Calculations on Co3Ni4Ge4 in P3m1 (-0.5% biaxial strain in the (11-20) plane) with GGA-PBEsol yield a lattice parameter a of 3.910 Å, a unit cell dimension c of 9.766 Å, a volumetric mass density of 8.973 g cm⁻³, an average distance from each atom to its closest neighbor of 2.330 Å, a smallest first-neighbour distance of cobalt of 2.258 Å and a longest Co–X distance (X = first-shell neighbor) of 2.602 Å.
With vdW-DF-cx, we obtain for a freestanding sheet of titanium(IV) selenide (biaxially strained in plane by +1.5%) a WF of 5.5 eV.
With GGA-PBE, we obtain for a freestanding sheet of ordered W$_{0.5}$Mo$_{0.5}$Te$_2$ an EA of 3.7 eV.
Calculations on Ba$_2$HfZrO$_6$ in P4/mmm, #123 (external pressure of 3 GPa) with GGA-PBEsol yield a conduction-band effective mass of 0.48 m_e.